Computed values

LaPd2O4 (space group I41/a) (no spin) was studied in r²SCAN, where its shear elastic modulus equals 42.3 GPa and its Young's modulus E equals 116 GPa. Within r²SCAN, AlAu2Ti (space group Fm-3m, cubic) is found to have a net magnetic moment μ of 0.00 μ_B/atom. In2SnTe (space group P-4m2, tetragonal) was studied in r²SCAN, where its mass density equals 5.40 g/cm³, its atomisation energy per atom equals 2.81 eV/atom and its D(EF) equals 0.003 per eV per atom. Within HSE06, C4Ga4Ge (space group P63mc, hexagonal) is found to have a calculated minimum direct band gap of 2.36 eV, a calculated band gap in the presence of spin-orbit coupling of 1.51 eV, a mass density of 6.02 g/cm³ and a ΔE vs. competing phases of 493 meV/atom. Within r²SCAN, CdOsSc2 (space group Fm-3m, cubic) is found to have a net magnetic moment μ of 0.00 μ_B/atom. K2Se2 (potassium diselenide) (space group P-62m, hexagonal) was studied in HSE06, where its calculated band-gap energy equals 1.66 eV. Within r²SCAN, AlMg2Tm3(100) (space group P4/mmm, tetragonal) is found to have a surface energy γ of 1.23 J/m². Within r²SCAN, ZrTc2 (space group P63/mmc) is found to have a shear elastic modulus of 34 GPa and a Young's modulus E of 98 GPa.